Calculated properties

| crystal | space group | system | functional | result | experiment |
|---|---|---|---|---|---|
| LiLa2CuO2Te2 | P-4m2 | - | HSE06 | calculated lowest direct bandgap 2.746 eV; hole conductivity effective mass (directional harmonic mean) 0.464 m_0 | - |
| spinel cadmium indate | #227 | biaxial ε∥ = -1.2%, (111) plane | PBEsol | calculated lowest direct bandgap 1.071 eV | - |
| In1 K1 Te2 | #140 | - | HSE06 | calculated lowest direct bandgap 1.975 eV | - |
| CsCu2Cl2I | P21/m | - | HSE06 | calculated lowest direct bandgap 3.481 eV | - |
| Al1 Cu2 Ga1 Se2 Te2 | #5 | - | r²SCAN | calculated lowest direct bandgap 0.855 eV | - |
| Se2 Sr1 | #15 | keeping the SrS₂ lattice | B3PW91 | calculated lowest direct bandgap 1.770 eV | - |
| Au1 I2 Rb3 | #139 | - | HSE06 | calculated lowest direct bandgap 3.530 eV | - |
| Al1 Cs2 Sc1 Te4 | #5 | biaxial ε∥ = +3%, (001) plane | rSCAN | calculated lowest direct bandgap 2.289 eV | - |
| Al1 Hg1 P1 Se1 | #160 | - | PBEsol | calculated lowest direct bandgap 0.490 eV | - |
| Al5PSb4 | I-4 | -1.2% biaxial strain in the (001) plane | HSE06 | calculated lowest direct bandgap 2.025 eV | - |
| Rb4OBrI | I4mm | on the lattice of K4OBrI | PBEsol | calculated lowest direct bandgap 0.701 eV | - |
| α-beryllium oxide | - | sheared by +5.4% between the [0001] and [11̄00] axes | WC | calculated lowest direct bandgap 7.333 eV | unstrained BeO (P63mc): band gap = 10.6 eV |
| Al6N5As | P31m | - | HSE06 | calculated lowest direct bandgap 4.006 eV | - |
| Hg3 Te7 Zn4 | #119 | - | r²SCANh+SOC | calculated lowest direct bandgap 0.844 eV | - |
| As1 Au1 O4 Pb1 | #2 | - | HSE06 | calculated lowest direct bandgap 3.289 eV | - |
| Cd1 Mg1 Se5 Zn3 | #44 | - | r²SCAN | calculated lowest direct bandgap 1.776 eV | - |